Calculated properties

tetragonal Sr3Nb2O7 in No. 139
functional: DFT-r2SCAN
real dielectric function ε1(633 nm): -0.10
optical dielectric constant (imaginary part, 633 nm): 0.45

triclinic Ag8Te3Se in No. 1
functional: r2SCAN shifted to the HSE06 gap
calculated absorption onset relative to the band gap: 0.15 eV
E_onset (direct absorption, α = 10/μm): 1.68 eV
589 nm absorption coefficient due to k-conserving transitions: 19 per μm
ideal solar cell efficiency for a 0.5 μm thick absorber with direct absorption only: 16.6 %

orthorhombic Ti5MoIr6 in No. 71
functional: DFT-r2SCAN
C11: 381 GPa
C12: 182 GPa
C13: 201 GPa
C22: 415 GPa
C23: 191 GPa
C33: 375 GPa

Ti3PtGa2 in P4/mmm
functional: DFT-r2SCAN
product of resistivity and electron mean free path along the least favourable axis: 32.0 ×10⁻¹⁶ Ω m²

hilgardite-type Ca2B5O9Br
functional: DFT-r2SCAN
band-gap shift per unit pressure: 114 meV/GPa
calculated dE_g/d ln V: -8.10 eV
calculated derivative of the smallest direct gap with respect to ln V: -8.10 eV
B: 70.8 GPa

Ta2GaC MAX phase
functional: DFT-r2SCAN
interband part of Im ε(ω) at a photon energy of 0.5 eV: 27
interband part of Im ε(ω) at a photon energy of 0.75 eV: 25
interband part of Im ε(ω) at a photon energy of 1 eV: 21
interband part of Im ε(ω) at a photon energy of 1.25 eV: 22
interband part of Im ε(ω) at a photon energy of 1.5 eV: 23
interband part of Im ε(ω) at a photon energy of 2 eV: 15

Nb6FeNi in Pm-3
functional: DFT-r2SCAN
n(Nb 4d) per atom summed over filled states: 4.3
occupied Nb 4d band center relative to the Fermi level: -2.09 eV
n(Fe 3d) per atom summed over filled states: 6.6
occupied Fe 3d band center relative to the Fermi level: -2.47 eV
n(Ni 3d) per atom summed over filled states: 8.7
occupied Ni 3d band center relative to the Fermi level: -2.21 eV

triclinic C17H14Cl2O4 in No. 2
functional: r2SCAN+rVV10
average volume per atom: 10.3 Å3/atom

tetragonal CrNiPt2 in No. 139
functional: DFT-r2SCAN
interband part of Im ε(ω) at a photon energy of 3 eV: 16
interband part of Im ε(ω) at a photon energy of 5 eV: 6.4

monoclinic AgBi2S3F in No. 11
functional: DFT-HSE06
calculated band gap: 1.47 eV

CsAgS4 in P212121
functional: r2SCAN+rVV10
ΔEf: -0.49 eV/atom

Ba3SrGe2 in Ibam
functional: DFT-r2SCAN
Bader volume averaged over Ba sites: 34.7 Å^3
Bader volume averaged over Sr sites: 22.6 Å^3
Bader volume averaged over Ge sites: 54.8 Å^3